## S2Se4Sn2Zr in P-3m1, No. 164
AK13 results
calculated E_gap: 0.9 eV

## CuTiW in P4/nmm, No. 129, (110) in-plane biaxial strain of +1.2%
LAK results
calculated E_gap: 0.0 eV